DFT results

- strontium iron rhodium arsenide (SrFeRhAs$_{2}$) in F222, #22, atomic ordering with I$\bar{4}$m2 symmetry: DFT (r2SCAN) lattice parameter a 5.646 angstrom, lattice constant b 5.647 angstrom, cell length c 11.99 angstrom, ρ 6.886 g/cm^3, average nearest-neighbor distance 2.560 angstrom
- intermetallic Ti$_{5}$NbRu$_{6}$ in Immm, #71: DFT (r2SCAN) calculated energy band gap 0.00 eV
- Ru8Ag in I4/mmm: DFT (PBEsol) average volume per atom 13.7 Å³/atom
- Ga7AlTeSe7 in P3m1, -0.5% uniaxial strain along [1-100]: rev-vdW-DF2 average volume per atom 25.6 Å³/atom
- PbZn4Se2Te3 in I-4m2: DFT (PBEsol) average volume per atom 28.4 Å³/atom
- intermetallic BaAgAl$_{2}$ in R$\bar{3}$m, #166, keeping the BaAgZn$_{2}$ lattice: DFT (r2SCAN) average nearest-neighbor distance 2.872 angstrom, average Al-site bond length (6 nearest neighbors) 2.764 angstrom
- intermetallic FeCu$_{7}$ in Fm$\bar{3}$m, #225: DFT (PBEsol) (remark: not the ground state) magnetization M 0.31 μB/atom
- potassium palladium fluoride (KPdF$_{3}$) in Pm$\bar{3}$m, #221: DFT (PBEsol) ΔH$_{f}$ -1.84 eV atom⁻¹
- barium aluminum bismuth oxide (Ba$_{2}$AlBiO$_{6}$) in I4/mmm, #139, keeping the Sr$_{2}$AlBiO$_{6}$ lattice: DFT (r2SCAN) calculated smallest valence-to-conduction band gap at the same k-point 0.783 eV
- Cs2PbHgCl6 in Fm-3m: PET-MAD-S 1.6+D3(BJ) (machine-learned potential) lowest optical-branch frequency at the BZ center (negative for an imaginary mode) -50.22 1/cm
- vanadium monotelluride in Cmcm, #63: WC largest local magnetic moment (spin contribution) 1.851 μ_B
- intermetallic FeCo$_{4}$Ni$_{3}$ in Pmm2, #25: SevenNet-0 (machine-learned potential) lowest optical-branch frequency at the BZ center (negative for an imaginary mode) 63.85 1/cm